CaMgGe4O10 (P1) by rigid-ion Morse (force field) (remark: doubtful) → formation energy referenced to the P-1 phases of CaGe2O5 and MgGe2O5 10.33 meV atom⁻¹